DFT results

HSE06 predicts that Cu1 Sr2(010) surface (C2/m, No. 12) (6.4 Å film) (remark: doubtful) has a work function of 2.81 eV.
r2SCAN gives Al2 Au1 Ca1(001) surface (Cmcm, No. 63) (7.0 Å film) a work function of 4.02 eV.
r2SCAN predicts that Mo1 V3(010) surface (Immm, No. 71) (12.8 Å film) has a work function of 4.80 eV.
r2SCAN+rVV10 gives an isolated sheet of ordered WSe₁.₅Te₀.₅ (Pm, No. 6) (2 layers) (remark: doubtful) a work function of 5.29 eV.